Compound & Symmetry & Case & Method & Remark & Result \\
\hline
gas-phase reaction SnCl3I → SnCl3 + I & - & - & ωB97M-V//PBE0-D3(BJ) & - & bond dissociation enthalpy at 298 K 225.4 kJ/mol; Gibbs energy of reaction at 298 K and 1 bar 185 kJ/mol; Gibbs energy of reaction at 500 K and 1 bar 156 kJ/mol; Gibbs energy of reaction at 700 K and 1 bar 127 kJ/mol \\
boron monoarsenide & F-43m & in tension along [100], other stresses relaxed & r²SCAN & - & shortest B-As distance (among the unstrained crystal's neighbours, at the highest stress) 2.31 Å; longest B-As distance (among the unstrained crystal's neighbours, at the highest stress) 2.31 Å \\
gas-phase reaction Zr(MeCp)I3 → Zr(MeCp)I2 + I & - & - & a collision-limit estimate on ωB97M(2)//PBE0-D3(BJ) & not checked against measurements & log10 of an upper bound on the high-pressure rate constant in s⁻¹ (200 °C) -17.7; log10 of an upper bound on the high-pressure rate constant in s⁻¹ (300 °C) -11.6; log10 of an upper bound on the high-pressure rate constant in s⁻¹ (400 °C) -7.3 \\
Si28B6P4O75 glass (a borophosphosilicate with Si, B and P in the atomic proportions 14:3:2) & - & reaction P=O + HF → P(F)-OH of one molecule with one P=O bond, at one 1.45 Å bond picked for a low transition state, with the attacked P bonded to 4 O, and the double bond's O to 1 P & PBE0-D3(BJ) on r²SCAN+rVV10 geometries & not checked against measurements; the glass is a bond-switching model & energy of the molecule beside the bond before it reacts (relative to the free gas and the empty glass) -0.55 eV \\
F_O in a-InGaZnO4 (cooling rate 270 K/ps) & - & at an O site originally bonded to Zn at 1.89 Å, Zn at 1.95 Å, Zn at 2.10 Å, In at 2.17 Å & DD-PBE0 & a learned potential made the glass; not checked against measurements; one site in one model; includes a lasting rearrangement of the glass & transition level below conduction band (+1/-1) 0.28 eV \\
clean Ir(111) surface & - & C atom (in C14H17Ru; bonded to 3 C and Ru) of reacted Ru(EtCp)2 (split into C14H17Ru (on Ir) and H (on Ir)), coverage 0.98 per nm² & r²SCAN ΔSCF on r²SCAN+rVV10 geometries & not checked against measurements; other products may be lower & core-level C 1s binding-energy shift (relative to C bonded to 3 C and Ru in gaseous Ru(EtCp)2, after adding the adsorbate-free surface's work function) 0.36 eV; initial-state part of the C 1s shift (relative to C bonded to 3 C and Ru in gaseous Ru(EtCp)2, after adding the adsorbate-free surface's work function) 2.37 eV; final-state (screening) part of the C 1s shift (relative to C bonded to 3 C and Ru in gaseous Ru(EtCp)2, after adding the adsorbate-free surface's work function) -2.01 eV \\
IrAl & Pm-3m & free-standing 0.57 nm diameter [110] nanowire, 8 atoms per repeat, as Al4Ir4 & PBEsol on rescaled r²SCAN geometries & not checked against measurements & excess energy over the bulk crystal (0 K) 1.725 eV/atom; excess energy per nominal surface area (0 K) 2.93 J/m² \\
the gas-phase dissociative ionization e⁻ + SeCl(OMe) → Se(OMe)⁺ + Cl + 2 e⁻ & - & - & B2GP-PLYP-D3(BJ)//ωB97X-D3(BJ) & not checked against measurements & thermochemical threshold energy at 0 K 11.22 eV \\
Al-terminated RuAl(100) with subsurface interstitial S & - & 1.4 S atoms/nm², most stable site up to 2.15 Å deep & rev-vdW-DF2 & a host atom moved far off its site; metastable, as a structure with a displaced host atom lies over 1 eV lower & height of S above the clean surface's top atoms -1.92 Å; distance from S to the nearest Ru 2.14 Å; distance from S to the nearest Al 2.26 Å; Bader charge of S -1.06 e \\
substitutional Ru atom in the top layer of Rh(110) & - & - & r²SCAN+rVV10 on rescaled rev-vdW-DF2 geometries & the same calculation in rev-vdW-DF2 missed its lab check on pure metals & substitution energy (Ru taken from solid Ru, Rh returned to solid Rh) 0.40 eV; segregation energy (from the like site 5.2 Å deep, negative if this site is favored) 0.36 eV \\
amorphous In-Ga-Zn oxide (In:Ga:Zn = 2:1:1) & - & In atom (bonded to 4 O; to 5 O without the defect; 2.79 Å from the defect) at an O vacancy (charge +2; the missing O was bonded to 3 In and 1 Zn; nearest metals Zn at 2.1 Å, In at 2.2 Å, In at 2.8 Å, In at 2.9 Å and Ga at 3.1 Å) & r²SCAN & such values missed their lab check, which had only other elements; a learned potential made the glass; includes a lasting rearrangement of the glass & quadrupole coupling C_Q of ¹¹⁵In 198 MHz; field-gradient asymmetry η 0.62 \\
reaction Ti(CH3)* + H* → Ti* + CH4* on Si-terminated TiSi(210) (axes b < c < a) & - & - & RPBE//rev-vdW-DF2 & this method puts whole depositions too far uphill & reaction energy (each species adsorbed separately) 0.08 eV \\
LaNi2Ge2 & I4/mmm & r2SCAN structure & LAK & - & mean Fermi velocity 4.95 ×10⁵ m/s \\
α-cristobalite SiO2(101) with 4.9 Q³ silanols/nm² & - & O atom (in C2H7O2Si; bonded to O and Si) of the adsorbed product of the step O-SiMe2(NMe2)* + H2O2 → O-SiMe2(OOH)* + HNMe2 (earlier: SiMe2(NMe2)2 binds at O-H and loses NMe2 as HNMe2), coverage 0.61 per nm² & r²SCAN on r²SCAN+rVV10 geometries & the product may have lower forms; less sure, as electrons probably drifted into a level that the hole pulls down & Bader charge of O (with the core hole, counting its charge) -0.42 e; adsorbate's gain of Bader electrons with the core hole (which overstates the charge transfer) 0.13 \\
LaIn3 & Pm-3m & r2SCAN structure & r²SCAN + Boltzmann transport with a constant mean free path & not checked against measurements & transverse orbital magnetoresistance Δρ/ρ (averaged over three axes, with field times mean free path at 100 T nm) 2.0 %; transverse orbital magnetoresistance Δρ/ρ (averaged over three axes, with field times mean free path at 1000 T nm) 42 %; longitudinal orbital magnetoresistance Δρ/ρ (averaged over three axes, with field times mean free path at 100 T nm) 1.5 %; longitudinal orbital magnetoresistance Δρ/ρ (averaged over three axes, with field times mean free path at 1000 T nm) 25 % \\
the gas-phase insertion MoF6 + SiCl2 → Mo(SiCl2F)F5 & - & - & transition-state theory with Eckart tunneling on ωB97M-V//ωB97X-D3(BJ) & this method missed its lab check on rates; may be far slower at low pressure & log10 of the rate constant in cm³ molecule⁻¹ s⁻¹ (100 °C, high-pressure limit) -19.5; log10 of the rate constant in cm³ molecule⁻¹ s⁻¹ (200 °C, high-pressure limit) -18.4; log10 of the rate constant in cm³ molecule⁻¹ s⁻¹ (300 °C, high-pressure limit) -17.6; log10 of the rate constant in cm³ molecule⁻¹ s⁻¹ (400 °C, high-pressure limit) -17.1 \\
Xe + Pb system (two neutral atoms in free space) & - & lowest electronic state found, relative to the separate atoms & scalar-relativistic ωB97M-V & not checked against measurements; lacks spin-orbit coupling, which matters here & interaction energy (1.2 Å apart) 170.5 eV; interaction energy (1.3 Å apart) 115.9 eV; interaction energy (1.4 Å apart) 80.19 eV; interaction energy (1.5 Å apart) 56.23 eV; interaction energy (1.6 Å apart) 39.77 eV; interaction energy (1.8 Å apart) 20.13 eV \\
the reaction Ru(C6H6)(tmm)(g) + 11/2 O2(g) → Ru(s) + C6H6(g) + 4 CO2(g) + 3 H2O(g) & - & tmm: trimethylenemethane & r²SCAN+rVV10//rev-vdW-DF2 & this method missed its lab check, putting depositions too far uphill & electronic reaction energy -24.38 eV; reaction free energy with each gas at 1 bar (200 °C) -25.14 eV; reaction free energy with each gas at 1 bar (300 °C) -25.33 eV; reaction free energy with each gas at 1 bar (400 °C) -25.52 eV \\
LuPtSn & P-62m & r2SCAN structure & r²SCAN with spin–orbit coupling + Boltzmann transport with a constant relaxation time & the same calculation in r2SCAN missed its lab check on Hall coefficients for a constant mean free path; so anisotropic that a polycrystal's value can lie far from the mean & ordinary weak-field Hall coefficient at 295 K (negative if electron-like) (field along a) 4.64 ×10⁻¹⁰ m³/C; ordinary weak-field Hall coefficient at 295 K (negative if electron-like) (field along c) 37.6 ×10⁻¹⁰ m³/C; ordinary weak-field Hall coefficient at 295 K (negative if electron-like) (averaged over directions) 15.6 ×10⁻¹⁰ m³/C \\
an O vacancy holding two H in amorphous In-Ga-Zn oxide (In:Ga:Zn = 5:1:3) & - & mean over sites & DD-PBE0 & a learned potential made the glass; not checked against measurements & transition level below conduction band (+2/0) -0.63 eV; transition level below conduction band (+2/0, after any downhill hop at each charge) -0.49 eV \\
freestanding HfO2 membrane with (011) faces and 12 cation layers, derived from the polar oIII polymorph (Pca2_1) & - & polar axis c, bare & r²SCAN+rVV10 & not checked against measurements; it may have no barrier to the lower form; only metastable & mean cation Bader charge in cation layer 7 (counted from the polarization's positive face) 2.66 e; mean cation Bader charge in cation layer 8 (counted from the polarization's positive face) 2.66 e; mean cation Bader charge in cation layer 9 (counted from the polarization's positive face) 2.66 e; mean cation Bader charge in cation layer 10 (counted from the polarization's positive face) 2.66 e; mean cation Bader charge in cation layer 11 (counted from the polarization's positive face) 2.64 e; mean cation Bader charge in cation layer 12 (counted from the polarization's positive face) 2.60 e \\
CH3I* → CH3* + I* on Cu(111) & - & - & harmonic transition-state theory on rev-vdW-DF2 & this method missed its lab check on barriers & log10 of the forward rate constant in s⁻¹ (200 °C) 6.3; log10 of the forward rate constant in s⁻¹ (300 °C) 7.4; log10 of the forward rate constant in s⁻¹ (400 °C) 8.2; log10 of the backward rate constant in s⁻¹ (300 °C, per site at unit coverages) -0.6; log10 of the reaction probability per collision from the gas (300 °C) -2.6 \\
non-crystalline In–Ga–Zn oxide with [In]:[Ga]:[Zn] = 1:2:1 & - & Ga atom (bonded to 5 O; 3.87 Å from the defect) at an O vacancy holding two H (charge 0; as two H on metals; the missing O was bonded to 3 In; nearest metals In at 2.1 Å, In at 2.1 Å, In at 2.1 Å, Ga at 3.2 Å and Zn at 3.7 Å) & HSE06 on r²SCAN geometries & such values missed their lab check; a learned potential made the glass & quadrupole coupling C_Q of ⁷¹Ga -10.5 MHz \\
gaseous 1,2,4,5-C6H2F4 & - & name: 1,2,4,5-tetrafluorobenzene & B2GP-PLYP-D3(BJ)//ωB97X-D3(BJ) & - & vertical ionization energy 9.60 eV; adiabatic ionization energy 9.24 eV \\